Calculated properties

compound  system  method  remark  ETS relative to the gas-phase reactant [eV]
elementary step BH₃* → BH₂* + H* on the Ru(101̄5) surface precovered by 2.4 Me-amd nm⁻²  1.69 nm² cell, Me-amd: N,N'-dimethylacetamidinate  RPBE//rev-vdW-DF2  any barrier to entering the layer is left out; the top lies below the separated reactants or products  -2.15